Simulation summary

HSE06 gives silicon ditelluride (SiTe2) (space group P21/c) a theoretical electronic band gap of 1.5 eV.
GGA-PBEsol predicts that Ti4Nb4Pt9 (space group I4mm) has a ρ of 14.73 g/cm3, an energy above the convex hull of competing phases of 42 meV atom⁻¹ and a total DOS at the Fermi energy of 0.86 per eV per atom.